First-principles data

Q: What does r2SCAN give for the (100) surface of Au2 Ba1 In1 Sn1 [No. 119] (4.6 Å slab)?
A: The work function Φ is 3.58 eV.

Task: estimate the r2SCAN result for Al1 Hf2 Zr3 [No. 38].
Answer: electronic density of states near the Fermi level (within about 0.4 eV) 0.810 states/eV per atom and mixing energy relative to Hf5Al and Zr5Al in the P-62m structure 2.602 meV/atom

Q: What does WC give for In6 Pd4 Sr1 [No. 121]?
A: The electronic density of states near the Fermi level (within about 0.4 eV) is 0.451 states/eV per atom.

Task: estimate the r2SCAN result for the (11-20) surface of Be1 S5 Zn4 [No. 160] (7.4 Å slab).
Answer: CBM depth below vacuum 3.13 eV

Q: What does rev-vdW-DF2 give for the (11-20) surface of C1 N1 Nb1 Ta1 [No. 156] (4.5 Å slab) (remark: doubtful: it includes the strain energy of another functional's geometry)?
A: The surface energy is 3.21 J/m2.

Task: estimate the HSE06 result for the neutral selenium vacancy (V(Se)) (site 1 of 2) in ordered ZnS0.25Se0.5Te0.25 [No. 82] (32-atom host supercell, chemical potentials taken from the elemental phases) (remark: doubtful: it includes the strain energy of another functional's geometry).
Answer: formation enthalpy 3.88 eV

Task: estimate the HSE06 result for the (110) surface of B19 MoPt (7.0 Å slab) (remark: doubtful: it includes the strain energy of another functional's geometry).
Answer: surface energy 3.10 J/m2

Q: What does HSE06@PBE give for a 2D form of As1 B2 N1 [No. 5] (1-layer)?
A: The valence band maximum below the vacuum level is 5.69 eV.

Task: estimate the HISS result for the (100) surface of Cu2 Ga1 La1 Sn1 [No. 129] (4.4 Å slab).
Answer: computed energy band gap 0.00 eV

Q: What does r2SCAN give for ordered In0.5Ga0.5B2As3 [No. 8]?
A: The reciprocal of the direction-averaged inverse hole effective mass is 0.211 m_0, the isotropic shear modulus μ (Hill approximation) is 79.78 GPa, the Young's modulus (Voigt–Reuss–Hill average) is 190.9 GPa, the mixing energy relative to GaB2As3 and InB2As3 in the Imm2 structure is 10.69 meV/atom, the ν_VRH is 0.196 and the Vickers hardness (empirical model) is 12.05 GPa.

Q: What does DD-r²SCANH give for Cs2PtH4 [P42/mnm]?
A: The computed largest eigenvalue gap in the neighborhood of the Fermi level is 5.803 eV and the computed HOMO-LUMO gap is 5.803 eV.

Q: What does MACE-MPA-0 (machine-learned potential) give for a neutral strontium interstitial (Sr(i)) in ordered Ba0.5Sr2.5Mg2 [No. 123] (40-atom host supercell, chemical potentials taken from the elemental phases)?
A: The formation enthalpy is 1.91 eV.